TiSiO4 (space group Cmmm), (100) surface, 9.4 Å film by MACE-MPA-0 (machine-learned potential) -> surface energy γ 0.7 J m-2
sinoite (disilicon dinitride oxide), (010)-oriented surface, 8.3 Å film by vdW-DF-cx (remark: doubtful: it includes the strain energy of another functional's geometry) -> surface energy γ 2.4 J m-2
Mo (space group Im-3m), (001) surface, 9.4 Å film by DFT (PBE) (remark: doubtful: it includes the strain energy of another functional's geometry) -> surface energy γ 3.2 J m-2; vs measured: Mo (Im-3m): mean surface energy 1.96 J/m² (solid at melting point)
antifluorite Li2S (space group Fm-3m), (111) surface, 16.5 Å film by revPBE+D3(BJ) (remark: doubtful: it includes the strain energy of another functional's geometry) -> surface energy γ 0.8 J m-2
orthorhombic PtPdSi2 (space group Pmn21, #31), (010)-oriented surface, 5.6 Å film by DFT (PBEsol) -> surface energy γ 1.8 J m-2
CuPt-ordered In0.5Ga0.5P, (11-20)-oriented surface, 6.0 Å film by PBE+D3(BJ) (remark: doubtful: it includes the strain energy of another functional's geometry) -> surface energy γ 0.9 J m-2
CoNiSi2 (space group Pmm2), (110) surface, 8.7 Å film by DFT (PBE) -> surface energy γ 1.2 J m-2
MoGaAs (space group I4mm), (100) surface, 6.6 Å film by DFT (PBEsol) -> surface energy γ 2.1 J m-2
cubic SnS2 (tin disulfide) (space group Fd-3m, #227), (001)-oriented surface, 10.4 Å film by PET-OMat-S+D3(BJ) (machine-learned potential) -> surface energy γ 0.5 J m-2
YInN2 (space group P4/mmm), (110) surface, 4.8 Å film by r2SCAN meta-GGA -> surface energy γ 1.0 J m-2
orthorhombic Ti2WSi6 (space group C222, #21), (001)-oriented surface, 6.5 Å film by DFT (PBEsol) -> surface energy γ 2.2 J m-2
trigonal Ru2Ni (space group P-3m1, #164), (11-20)-oriented surface, 3.9 Å film by DFT (PBE) (remark: doubtful: it includes the strain energy of another functional's geometry) -> surface energy γ 2.5 J m-2
orthorhombic IrNiGeSi (space group Pmn21, #31), (100)-oriented surface, 5.3 Å film by PET-OMat-S (machine-learned potential) -> surface energy γ 1.7 J m-2
B2 MgAu, (110)-oriented surface, 6.9 Å film by DFT (PBE) (remark: doubtful: it includes the strain energy of another functional's geometry) -> surface energy γ 0.8 J m-2
wurtzite AlAs (space group P63mc), (11-20) surface, 12.1 Å film by MS2 (remark: doubtful: it includes the strain energy of another functional's geometry) -> surface energy γ 0.8 J m-2
NbVO5 (space group Cm), (010) surface, 9.2 Å film by r2SCAN meta-GGA -> surface energy γ 0.7 J m-2